Compound & Space group & Case & Method & d$_{NN}$(N), bulk, q = +1 [angstrom] & Löwdin partial charge of N in the bulk for the +1 charge state [e] \\
\hline
C & Fd-3m, cubic & C-site N impurity at the 90-degree Shockley partial dislocation, Burgers vector 1/6⟨112⟩, line along ⟨110⟩, glide plane (111), core structure: glide set, with the double-period reconstruction, one defect per 10.1 Å of line & DFT (r2SCAN) & 1.56 & 0.00 \\